First-principles data

amorphous TiO2 with one added K atom, Fermi level at mid-gap; PBEsol on r2SCAN geometries (remark: not checked against measurements; a learned potential made the glass); stable charge state q: 1 e
amorphous Al2SiO5 with one added Cu atom, Fermi level at mid-gap; r2SCAN+rVV10 on r2SCAN geometries (remark: not checked against measurements; a learned potential made the glass); stable charge state q: 1 e